formula & symmetry & functional & volume [Å³ per atom] \\
\hline
tetragonal Sc$_3$HfCd$_4$ & P4/mmm & optPBE-vdW & 21.9 \\